Calculated properties

According to DFT (r2SCAN), M-erbium tantalate has a mass density of 9.54 g/cm3 and a ΔE vs. competing phases of -65 meV atom⁻¹.

At the DFT (r2SCAN) level, the (102) surface of ZrAgH [P4/nmm, tetragonal] shows a vacuum work function of 4.1 eV.